Simulation summary

Task: estimate the TASK result for P substituting for Se (site 2 of 5) in a sheet of W2Mo3Se10 (1 in 20) (remark: doubtful: the result may have an error that comes from the set-up or the analysis).
Answer: largest local spin magnetic moment μ_spin 0.208 μB

Q: What does PBEsol give for a K dopant on a Sr site (KSr) in CsSrBi (P4/nmm, No. 129) (1 out of 8)?
A: The largest local spin magnetic moment μ_spin is 0.084 μB.

Task: estimate the PBEsol result for the (110) face of Cs2MnCl6 (Fm-3m, No. 225) (film thickness 7.2 Å).
Answer: largest local spin magnetic moment μ_spin 2.762 μB

Q: What does PBEsol+SOC give for the (100) face of BaMnAs2O8 (C2/m, No. 12) (film thickness 4.0 Å) (remark: not the ground state)?
A: The largest local spin magnetic moment μ_spin is 1.104 μB and the maximum absolute m_orb over all atomic sites is 0.006 μB.

Q: What does HSE06 give for the (100) face of β-RbCrCl3 (C2/m, No. 12) (film thickness 6.0 Å) (remark: not the ground state)?
A: The largest local spin magnetic moment μ_spin is 3.628 μB.

Q: What does HLE16 give for SrNi4O8 (R-3m)?
A: The largest local spin magnetic moment μ_spin is 1.523 μB.

Q: What does HSE06 give for Mn substituting for Ti in Ti2PtCuAl2 (P-6m2) (1 in 16)?
A: The largest local spin magnetic moment μ_spin is 4.316 μB.

Task: estimate the HSE06 result for the (110) face of CrCu8 (I4/mmm, No. 139) (film thickness 10.8 Å) (remark: doubtful: the result may have an error that comes from the set-up or the analysis).
Answer: largest local spin magnetic moment μ_spin 3.770 μB